Simulation summary

[HSE06] orthorhombic INpO5 (space group Pna21): ion-clamped dielectric constant = 3.53, refractive index n = 1.88, birefringence = 0.101, reflectance in the transparent region below the gap = 0.093, electronic polarizability = 12.8 Å³ per formula unit
[r2SCAN+rVV10 and r2SCAN] HfTiS6 (space group Pm): single-crystal elastic constant C44 = 20.8 GPa, single-crystal elastic constant C55 = 10.6 GPa, single-crystal elastic constant C66 = 35.5 GPa, single-crystal elastic constant C15 = -0.3 GPa, single-crystal elastic constant C25 = 0.5 GPa, single-crystal elastic constant C35 = 1.6 GPa
[r2SCAN+U] rhombohedral MnNiO6Ti2 (space group R3), for T = 600 K: lattice thermal conductivity along the a axis = 4.7 W/mK, κph ∥ b = 4.7 W/mK, c-axis lattice thermal conductivity = 4.2 W/mK
[r²SCAN] BaIr2B2 (space group I4/mmm): temperature coefficient of resistivity at 300 K = 0.42 % per K, ρ(77 K) = 3.3 μΩ cm, resistivity of a 8 nm nanowire along the most favorable of the three axes at 300 K = 43 μΩ cm, 300 K current-weighted mean free path of conduction electrons = 11 nm, Drude momentum relaxation time at 300 K = 17 fs, electronic thermal conductivity from the Wiedemann–Franz law at 300 K = 26 W/mK
[r²SCAN] Gd3InO6 (space group Cmc21), at 300 K: size of cubic forces relative to harmonic forces in per cent for classical thermal motion = 17, four-phonon percentage of the total scattering rate of heat-carrying phonons = 7, off-diagonal contribution to lattice thermal conductivity in percent = 9
[r2SCAN+rVV10] orthorhombic AlBa3Sb3 (space group Cmce), for T = 300 K: κph = 1.2 W/mK, lattice thermal conductivity κl in the absence of isotopic disorder = 1.2 W/mK, phonon thermal conductivity κph in grains of size 100 nm = 0.86 W/mK, thermal diffusivity due to phonons = 1.1 mm²/s, constant-volume volumetric heat capacity ρc_v = 1.04 MJ/(m³ K), heat-capacity-weighted relative anharmonic linewidth (% of phonon frequency) = 1.4
[r²SCAN] tetragonal N3YZr2 (space group I4/mmm): ħω_max = 74 meV
[HSE06 + spin-orbit coupling] zinc-blende cadmium oxide: undoped electrical conductivity over relaxation time at 600 K = 0.00060 ×10¹⁸ per Ω m s, undoped electrical conductivity over relaxation time at 900 K = 0.026 ×10¹⁸ per Ω m s
[HSE06] hambergite (BBe2HO4): ion-clamped dielectric constant = 2.50, refractive index n = 1.58, birefringence = 0.074, reflectance in the transparent region below the gap = 0.051, electronic polarizability = 5.22 Å³ per formula unit; vs expt.: refractive index = 1.59 (hambergite, at 589 nm, mean refractive index), size of the birefringence = 0.072 (hambergite, single crystal, at 589 nm)
[r2SCAN + spin-orbit coupling] orthorhombic strontium hafnate (SrHfO3) (space group Cmcm), free carriers (electrons): max. power factor/τ (Seebeck magnitude ≥ 100 μV/K, T = 300 K) = 4.5 ×10¹⁰ W/(m K² s), max. power factor/τ (Seebeck magnitude ≥ 100 μV/K, T = 600 K) = 21 ×10¹⁰ W/(m K² s)
[r²SCAN] orthorhombic Ho2O7Si2 (space group Pnma), for T = 600 K: κph = 2.9 W/mK, lattice thermal conductivity κl in the absence of isotopic disorder = 2.9 W/mK, phonon thermal conductivity κph in grains of size 100 nm = 2.2 W/mK, thermal diffusivity due to phonons = 1.0 mm²/s, constant-volume volumetric heat capacity ρc_v = 2.92 MJ/(m³ K), heat-capacity-weighted relative anharmonic linewidth (% of phonon frequency) = 3.6
[r²SCAN] rhombohedral C4Mg3O12Sr (space group R32), for T = 600 K: wavenumber below which modes carry 50% of the heat in a polycrystal with 100 nm grains = 100 cm-1, wavenumber below which modes carry 90% of the heat in a polycrystal with 100 nm grains = 310 cm-1